Calculated properties

Sc5Si3 [P63/mcm], Ni substituting for Si, 1 in 12 by HSE06 hybrid DFT => electronic DOS in a window of about ±0.4 eV centered on the Fermi energy 0.490 states/eV per atom
Sc2C (scandium carbide) [P-3m1, no. 164], P replacing C, 1-in-9 replacement by r2SCAN meta-GGA => electronic DOS in a window of about ±0.4 eV centered on the Fermi energy 0.768 states/eV per atom
HfMo2N3 (hafnium molybdenum nitride) [P6322, no. 182], neutral interstitial O atom, cell size N_atoms = 36 by HSE06 hybrid DFT => electronic DOS in a window of about ±0.4 eV centered on the Fermi energy 0.236 states/eV per atom
HfS2Se2Ta [P-3m1, no. 164], Te replacing Se, 1-in-8 replacement by rev-vdW-DF2 => electronic DOS in a window of about ±0.4 eV centered on the Fermi energy 0.350 states/eV per atom
L12-ordered Au3Cu, Hg replacing Au, x_Hg = 16.7% by r²SCAN+SOC => electronic DOS in a window of about ±0.4 eV centered on the Fermi energy 0.288 states/eV per atom
Mg3RhPt2In3 [P31m] by HSE06 hybrid DFT => electronic DOS in a window of about ±0.4 eV centered on the Fermi energy 0.357 states/eV per atom
Zr-Nb-Al compound ZrNbAl4 [F-43m, no. 216], neutral Al vacancy defect, cell size N_atoms = 24 by HSE06 hybrid DFT => electronic DOS in a window of about ±0.4 eV centered on the Fermi energy 0.228 states/eV per atom
HfTa2Nb2C5 [R-3m], Zr substituting for Ta, 1 in 8 by HSE06 hybrid DFT => electronic DOS in a window of about ±0.4 eV centered on the Fermi energy 0.237 states/eV per atom
La2Pt3AgSi4 (lanthanum platinum silver silicide) [P-4m2, no. 115], neutral Si antisite on the Pt site (5-fold site), cell size N_atoms = 40 by DFT (PBEsol) => electronic DOS in a window of about ±0.4 eV centered on the Fermi energy 0.403 states/eV per atom
Cr-Pt-Al compound CrPt2Al4 [C2/m, no. 12] by HSE12 => electronic DOS in a window of about ±0.4 eV centered on the Fermi energy 0.141 states/eV per atom, highest spin magnetic moment among all atomic sites 3.622 Bohr magnetons
hcp Ni [P63/mmc], Au substituting for Ni, 1 in 36 by r²SCAN+rVV10 => electronic DOS in a window of about ±0.4 eV centered on the Fermi energy 1.367 states/eV per atom, spin polarization near the Fermi level -77.44 %, highest spin magnetic moment among all atomic sites 0.753 Bohr magnetons
Sc3Zr3MnAs2 (scandium zirconium manganese arsenide) [P31m, no. 157], Ta replacing Zr, 1-in-9 replacement by AM05 => electronic DOS in a window of about ±0.4 eV centered on the Fermi energy 1.072 states/eV per atom